DFT results

Within vdW-DF3-opt1, PdPtAuCu2 in Cm is found to have a density of states within about 0.2 eV of the Fermi level of 0.433 states/eV per atom.
Within HSE06, Co2CuAl5 in Pm is found to have a density of states within about 0.2 eV of the Fermi level of 0.202 states/eV per atom.
trigonal GaSb3As4 in P-3m1, trigonal was studied in r2SCAN, where its density of states within about 0.2 eV of the Fermi level equals 0.368 states/eV per atom.
Zr2Co in I4/mmm was studied in WC, where its density of states within about 0.2 eV of the Fermi level equals 1.166 states/eV per atom, its mean Fermi velocity equals 2.736 10⁵ m/s, its spin polarisation near the Fermi level equals -15.29 % and its largest spin moment on one atom equals 0.843 μB.